First-principles data

[PET-OMat-S (machine-learned potential)] hcp Pb (remark: without LO-TO splitting): highest Γ-point phonon frequency = 56 cm^-1
[SevenNet-l3i5 (machine-learned potential)] Mn₂FeO₃ (space group P-3m1): K_0 = 181 GPa